Computed values

We ran HSE on Ca2HgAs2 in No. 36 and found that its volume is 25.5 Å³ per atom.